* trigonal ZrTiMo (space group P3m1): r²SCAN+rVV10 near-Fermi-level density of states (DOS, window half-width ≈ 0.2 eV) 0.894 states/eV per atom, average electron speed at the Fermi level 2.970 10⁵ m/s
* PdCuAsO (space group P4/nmm): LDA atomic volume 15.7 Å³/atom
* hexagonal ZrZnSi (space group P-6m2): r2SCAN atomic volume 16.6 Å³/atom
* trigonal GeSi2 (space group P-3m1): PET-OMat-S (machine-learned potential) atomic volume 21.4 Å³/atom
* orthorhombic ZrTiV2N4 (space group Pmmm): SevenNet-l3i5 (machine-learned potential) G_VRH 93.95 GPa, Young's modulus (Voigt–Reuss–Hill average) 246.5 GPa, Poisson's ratio from the Hill-averaged bulk and shear moduli 0.312, speed of sound (longitudinal, polycrystalline) 7.488 km s⁻¹, speed of sound (shear waves, polycrystal) 3.916 km s⁻¹, elastic-constant Debye temperature TD 604.1 K
* monoclinic Rb2SnZn2Te4 (space group C2/m): r2SCAN wavenumber of the lowest-lying optical phonon at the Brillouin zone centre (negative if imaginary) 41.15 cm^-1
* monoclinic CsKIn2O2 (space group Cm), +2.4% shear deformation between [001] and [010]: HSE06 mean nearest-neighbor separation 2.426 Å, shortest In–neighbor distance in the first coordination shell 2.184 Å, maximum distance from In to its first-shell neighbors 2.314 Å
* trigonal RbLiZnF6 (space group P312), using the RbLiHgF6 cell parameters: vdW-DF-C09 calculated bandgap 0.00 eV
* Na2CaSnSTe3 (space group Cm): B3LYP calculated bandgap 2.20 eV
* triclinic Zn6S2TeSe3 (space group P1), uniaxial strain ∥ [001]: +1.5%, transverse dimensions constant: PBEsol strain energy Es 1.715 meV/atom, uniaxial stress σ (positive in tension) 1.646 GPa
* trigonal B4N3As (space group P3m1), +1.2% biaxial strain parallel to (0001): r2SCAN phonon contribution to the basal-plane electrical resistivity at 300 K 47.55 micro-ohm cm, phonon-induced electrical resistivity in the c direction at 300 K 109.6 micro-ohm cm, λ 0.502, average distance an electron travels between collisions at 300 K 7.149 nm
* tetragonal HfMo3 (space group P4/mmm): HSE06 E_form 0.06 eV/atom